Calculated properties

DFT (r2SCAN) run on Ru (P63/mmc), O-S pair (interstitial O and S on Ru's site), 96-site supercell, 4.13 Å apart, sharing 1 host neighbour, O beside 4 Ru finished: S off-site displacement = 0.49 angstrom